formula & space group & case & expt. & method & result \\
\hline
cubic Ge3 U1 & #221 & - & band gap 0 eV (a metal, no gap) & r²SCAN+SOC & theoretical band gap 0.0 eV \\
Nb4Mo3Cr & P4/mmm & (110) surface, 4.5 Å film & - & DFT (PBEsol) & surface energy 2.8 J/m² \\